Simulation summary

DFT-PBE run on intermetallic MnCo [R-3m], uniaxial strain ε = +1% along [11-20] (remark: doubtful) finished: magnetic moment = 0.36 μB per atom